DFT results

Calculations on Ni2Ru2Ir5 [P-1, No. 2] with r²SCAN yield a Ru-site field-gradient asymmetry parameter of 0.13.
Calculations on Rh2NiSb [P4/mmm] with r²SCAN with spin–orbit coupling yield a mL(Rh) with spins along the c direction of 0.006 Bohr magnetons, a mL(Sb) with spins along the c direction of 0.002 Bohr magnetons, a local orbital moment on Rh for spin quantisation along the a axis of 0.009 Bohr magnetons, a local orbital moment on Ni for spin quantisation along the a axis of 0.033 Bohr magnetons and a local orbital moment on Sb for spin quantisation along the a axis of 0.003 Bohr magnetons.
Calculations on Mn3NiRh12 [P4/mmm, No. 123] with r²SCAN with spin–orbit coupling yield a magnetocrystalline anisotropy energy per unit volume of -1.00 MJ/m³ and a MAE of -0.34 meV per magnetic atom.
With r²SCAN+rVV10, we obtain for cubic ScAl3 (111) on top of trigonal GaPO4 (0001) (remark: this method failed a lab check: work of separation) an interfacial work of separation of 1.68 J/m².
Calculations on the 197Au Mössbauer parameters of Ni2AuZn8 [C2/m, No. 12] with r²SCAN yield a ΔEQ(Au) of -1.08 mm/s, a main component Vzz of the EFG tensor at Au of -10.2 ×10²¹ V/m² and an Au-site field-gradient asymmetry parameter of 0.05.
With r²SCAN with HSE06 band edges, we obtain for the point defect N(O) in dimagnesium silicate [Cmc2_1, No. 36] (Wyckoff position 4a at (0, 0.01, 0.25), chemical potentials most favourable to the defect) (remark: further charges may be stable) a formation energy with the Fermi level at midgap of 1.11 eV.
With r²SCAN, we obtain for BaLaNiSe3 [Cmcm, No. 63] (remark: With all its spins parallel, the crystal lies 43 meV per spin above this order in r2SCAN+rVV10, which is far more than in the model. So its spins don't follow the model, and none of these values can be relied on) a θCW of -14 K.
Calculations on C17H11Cl2CuHgN5 [P-1] with r²SCAN+rVV10 yield a main component Vzz of the EFG tensor at Hg of -87.9 ×10²¹ V/m² and a Hg-site field-gradient asymmetry parameter of 0.09.
Calculations on conduction electrons in rubidium tetraperoxotantalate [I-42m, No. 121] with HSE06 with spin–orbit coupling yield a maximum PF/τ at 300 K with a Seebeck coefficient of at least 100 μV/K in magnitude of 11 ×10¹⁰ W/(m K² s).
With r²SCAN with spin–orbit coupling, we obtain for Y2CoGaC [P4/mmm, No. 123] a mL(Ga) with spins along the c direction of -0.002 Bohr magnetons and a local orbital moment on Ga for spin quantisation along the a axis of -0.001 Bohr magnetons.
Calculations on MgGeIrO6 [P-31c, No. 163] with r²SCAN with spin–orbit coupling yield an orbital moment μL of Ir for spins parallel to [0.28 0 1] of -0.021 Bohr magnetons, an orbital moment μL of O for spins parallel to [0.28 0 1] of 0.011 Bohr magnetons, an Ir orbital magnetic moment (spin quantization axis along [120]) of 0.010 Bohr magnetons and an O orbital magnetic moment (spin quantization axis along [120]) of 0.010 Bohr magnetons.
With r²SCAN, we obtain for EuAuAs [P63/mmc] an absolute value of the nuclear quadrupole coupling constant of gold of 518 MHz and a highest-frequency Au NQR line of 259 MHz.
With HSE06 with spin–orbit coupling, we obtain for conduction electrons in kermesite (antimony oxysulfide) [P-1, No. 2] a 300 K Seebeck coefficient when doped to 1e+21 carriers per cubic centimeter of -14 μV K⁻¹.
Calculations on P6/mmm YCu5(0001) on R-3m GeSb2Te4(0001) with r²SCAN+rVV10 with HSE06 band edges (remark: this method failed a lab check: a barrier's change between two metals on one substrate) yield an electron barrier height of -0.07 eV and a hole barrier height of 0.19 eV.
With r²SCAN, we obtain for SmPdIn [P-62m, No. 189] a CIELAB yellow-blue coordinate b* of 4 and a CIE 1976 a,b chroma of 6.
With r²SCAN with HSE06 band edges, we obtain for the point defect O(i) in Ba4Zr3O10 [I4/mmm, No. 139] (in the growth limit that most favours this defect) (remark: further charges may be stable) a charge-state +2 formation energy (EF at the VB maximum) of 0.96 eV.